According to transition-state theory on ωB97M-V//r2SCAN+rVV10, the etch step (*N)2(*NH)SiF + HF(g) + NH3(g) → (*N)2SiF2···*NH2 + NH3(g) (HF adding across the Si-N back bond (to *NH), with NH3 as the proton's relay) on beta-Si3N4 (0001) surface bearing 6.0 OH and 6.0 NH per nm² (A = 1.50 nm² per surface cell) (remark: r2SCAN+rVV10 missed its lab check on barriers; a lower path may exist; the surface is metastable, as it has a lower form) has a log10 of the rate constant of crossing the barrier in s⁻¹ (from the adsorbed state, 25 °C) of -16.0, a log10 of the rate constant of crossing the barrier in s⁻¹ (from the adsorbed state, 250 °C) of -3.8 and a log10 of the rate constant of crossing the barrier in s⁻¹ (from the adsorbed state, 600 °C) of 2.8. According to harmonic transition-state theory on optB88-vdW//rev-vdW-DF2, the reaction Al(C2H5)3* → Al(C2H5)2* + C2H5* on Al-terminated Al3Ta(110) precovered with 5.0 C2H5 per nm² (1.4 nm² cell) (remark: the same calculation in rev-vdW-DF2 missed its lab check on clean surfaces' barriers; the layer rearranges into a higher form than its reference, and a lower one may exist; no saddle, and the path may rise further; may be too fast, as any rise to the separated fragments isn't counted) has a log10 of the reaction probability per collision from the gas (300 °C, if the layer doesn't block it) of -21.7. According to LAK on r2SCAN geometries, a Zn atom (bonded to 4 O; 3.75 Å from the defect) at interstitial H (charge -1; as H on metal; nearest metals Zn at 1.8 Å, In at 1.9 Å, In at 2.9 Å, In at 3.3 Å and In at 3.4 Å) in a-In–Ga–Zn–O with cation ratio In:Ga:Zn = 10:1:1 (remark: such values missed their lab check; a learned potential made the glass; the structure isn't a minimum in HSE06; usually not the lowest form at this charge) has a quadrupole coupling C_Q of ⁶⁷Zn of -20.0 MHz. According to r²SCAN, an O atom (bonded to 3 Ga; 1.82 Å from the defect) at an O vacancy holding one H (charge +1; as H on metal; the missing O was bonded to 3 Ga; nearest metals Ga at 1.8 Å, Ga at 2.0 Å, Ga at 2.1 Å, Ga at 3.1 Å and Ga at 3.6 Å) in amorphous In-Ga-O with In:Ga = 1:5 (remark: such values missed their lab check; a learned potential made the glass) has a quadrupole coupling C_Q of ¹⁷O of 5.79 MHz and a field-gradient asymmetry η of 0.45. At the HSE06 on r2SCAN geometries level, an In atom (neighbours O at 2.05, 2.11, 2.11, 2.12 and 2.47 Å; nearest metal Ga at 3.35 Å; 2.91 Å from the defect) at interstitial H (charge +1; as a hydroxyl; nearest metals Ga at 2.4 Å, In at 2.6 Å, In at 2.7 Å, In at 2.9 Å and In at 3.1 Å) in amorphous In-Ga-O with In:Ga = 3:1 (remark: such values missed their lab check, which had only other elements; a learned potential made the glass) shows a quadrupole coupling C_Q of ¹¹⁵In of 242 MHz and a field-gradient asymmetry η of 0.70. According to r²SCAN, H_i defect in amorphous In-Mg oxide, cation ratio In:Mg = 5:1 (charge -1, H coordinated to In at 1.79 Å, nearest-neighbour O of H at 2.32 Å) (remark: a learned potential made the glass; this method's wavenumbers just missed their lab check) has a highest harmonic wavenumber of H of 1585 cm-1 and a Bader charge of H of -0.43 e. According to RPBE//rev-vdW-DF2, the reaction Al(iPr-amd)Cl2* → AlCl2* + iPr-amd* on Al/Cu-terminated θ-CuAl2(101) (iPr-amd: N,N'-diisopropylacetamidinate) (remark: this method puts whole depositions too far uphill) has a reaction energy (each species adsorbed separately) of 0.12 eV. At the DFT-LDA level, Mg-doped rock-salt SrO (4 Mg replacing Sr in 16 formula units) (quasi-random site occupation (one cell), zero-stress geometry) (remark: not checked against measurements) shows an energy relative to 0.75 rock-salt SrO + 0.25 rock-salt MgO of 295.6 meV per formula unit. At the HSE06+rVV10 on r2SCAN+rVV10 geometries level, lone titanium atom on a free-standing one-layer 1H-MoTe2 membrane with one missing Te atom in the top face (remark: the same calculation in r2SCAN+rVV10 missed its lab check) shows a binding energy (at its deepest site, against the free atom, positive if bound) of 5.41 eV, an energy relative to the free atom (at the transition state for passing through) of -2.60 eV, an energy relative to an adatom on the pristine sheet (at its deepest site) of -3.58 eV and an energy relative to an adatom on the pristine sheet (at the transition state for passing through) of -0.77 eV. According to RPBE on r2SCAN geometries, Y on Pt's site at the coherent twin boundary on (111) in Pt (space group Fm-3m) (remark: not checked against measurements) has a segregation energy (on the site nearest the fault plane, negative if bound) of -0.085 eV and a segregation energy (on the lowest site near the fault, negative if bound) of -0.159 eV. According to r²SCAN, a nearest-neighbor H_i–v_O pair in m-HfO2 (on O bonded to 3 Hf at 2.08 Å on average, magnetization 0 μB per cell at charge +1 and 1 μB per cell at charge 0) (remark: one charge is never the lowest (negative U); such energies were too low in their lab check) has a vertical photoionization energy (electron release from charge 0) of 1.01 eV. At the HSE level, an O vacancy near the Si(001)/nitrided SiO2 interface (interface 1, depth 1.1 Å into a-SiO2, 2 silicon neighbors) (remark: one site in one model; this method missed its lab check) shows an effective correlation energy U (charge +1) of -2.13 eV.